DFT results

## CdCN2 in P21/c, no. 14, using the HgCN2 cell parameters
DFT-LDA results
effective mass of electrons: 0.89 m₀

## Sr2ZrTiO6 in P4/mmm, no. 123
DFT (PBEsol) results
remark: doubtful
effective mass of electrons: 0.66 m₀

## Ac2HfN2Te2 in I4/mmm, no. 139
revTPSS results
remark: doubtful
effective mass of electrons: 0.29 m₀

## BiNS2F6 in Cmmm, no. 65, [100], [010] shear strain component = +1.5%
HSE06+D3 results
remark: doubtful
effective mass of electrons: 1.22 m₀

## LiNbIrGa in F-43m, no. 216
vdW-DF-C09 results
effective mass of electrons: 0.27 m₀

## C4H12Si in Pnma
HSE06+D3(BJ) results
effective mass of electrons: 0.59 m₀

## Zn2Si2P3Sb in C2, no. 5
r2SCAN meta-GGA results
effective mass of electrons: 0.30 m₀

## Sc3CuSnSe7 in P63, no. 173
r2SCAN meta-GGA results
effective mass of electrons: 0.39 m₀